DFT results

Task: estimate the r2SCAN meta-GGA result for pentamagnesium digallide (Ibam).
Answer: elastic stiffness constant C44 31.6 GPa, elastic stiffness constant C55 35.9 GPa and elastic stiffness constant C66 19.8 GPa

Q: What does r2SCAN meta-GGA give for Ti3Fe5P4 (Pm)?
A: The elastic stiffness constant C46 is -2.6 GPa.